DFT results

## CdMg3F8 (C2/m), oxygen replacing fluorine (O_F) (site 3 of 3), 12.5% O
HSE06@PBE results
remark: doubtful
calculated largest eigenvalue gap in the neighborhood of the Fermi level: 3.638 eV

## PdIn2, (010) film, about 7 Å thick ({100} on the underlying tetragonal axes), with Sn for the outermost In
PBEsol results
remark: doubtful
mean density of states in a window of roughly ±0.2 eV centred on EF: 0.470 states/eV per atom

## (001)-oriented Al4GeO8 surface (C2/m), 15.2 Å film
HSE06@PBE results
conduction band minimum below the vacuum level: 3.95 eV

## Sr2HfRuO6 (I4/m), neutral Sr vacancy, 30-atom cell
PBEsol results
remark: doubtful
mean density of states in a window of roughly ±0.4 eV centred on EF: 0.549 states/eV per atom
cell spin magnetic moment: 0.002 μB
maximum site-projected spin moment: 0.001 μB
spin polarization ratio near the Fermi energy: -2.10 %

## beta-Si3N4 (P63/m), (0001) surface, 7.3 Å film
LDA results
valence band maximum below the vacuum level: 6.05 eV

## galena (lead sulphide) (Fm-3m), (001) surface, 8.9 Å film
LDA results
valence band maximum below the vacuum level: 4.67 eV
expt.: PbS (Fm-3m): ionisation energy = 5 eV (photoemission threshold)

## (010)-oriented CuGaSSe surface (Cc), 7.7 Å film
SevenNet-0 (machine-learned potential) results
E_surf: 0.36 J m-2

## SnGeSi (C2/m), (001) surface, 16.0 Å film, hydrogen-capped
PBEsol results
centre-to-centre vertical distance between the film's highest and lowest atoms other than hydrogen: 14.40 Å
minimum pair distance r_min (H atoms omitted): 2.349 Å

## Ti4IrNi3Si4 (Pm), neutral titanium vacancy defect (v_Ti) (next to 2 Ir, 4 Ni and 5 Si), 24-atom cell
PBEsol results
mean density of states in a window of roughly ±0.4 eV centred on EF: 0.703 states/eV per atom

## SbVSe4 (P2/m), sheet, 1 layer
LDA results
remark: doubtful
cleavage energy: 0.30 J m-2

## chromium monoboride, (001) surface slab, about 7 Å thick, with W for the outermost Cr
LDA results
remark: doubtful
mean density of states in a window of roughly ±0.2 eV centred on EF: 0.807 states/eV per atom

## HfO2, (100) film, about 7 Å thick
PBE results
valence band maximum below the vacuum level: 5.76 eV